Computed values

Crystal; Functional; Remark; lg(k_fwd/s⁻¹) at 200 °C; lg(k_fwd/s⁻¹) at 300 °C; lg(k_fwd/s⁻¹) at 400 °C; log10(k_rev/s⁻¹) at 300 °C, per site at unit coverages
CH2CH(a) → CH2C(a) + H(a) on IrAl(110)-Al/Ir; harmonic transition-state theory on r2SCAN+rVV10//rev-vdW-DF2; the same calculation in rev-vdW-DF2 missed its lab check on barriers; 8.2; 9.1; 9.7; 7.4
Ta(NH2)F* dissociation into TaF* + NH2* on the nitrogen-terminated (10-11) surface of ε-TaN; harmonic transition-state theory on r2SCAN+rVV10//rev-vdW-DF2; the same calculation in rev-vdW-DF2 missed its lab check on barriers; 5.6; 6.9; 7.8; 6.4